HSE06 on r²SCAN geometries gives an In atom (neighbours O at 2.05, 2.10 and 2.18 Å; H at 1.70 Å; nearest metal Zn at 2.99 Å; 1.7 Å from the defect) at an O vacancy holding two H (charge 0; as two H on metals; the missing O was bonded to 2 In and 1 Ga; nearest metals Ga at 1.9 Å, In at 2.3 Å, In at 2.3 Å, In at 3.5 Å and Zn at 4.0 Å) in low-density amorphous structure of InGaZnO4 at 4.75 grams per cubic centimetre (remark: such values missed their lab check, which had only other elements; a learned potential made the glass) a ¹¹⁵In NMR quadrupolar coupling parameter C_Q of -499 MHz and an EFG asymmetry parameter η of 0.09.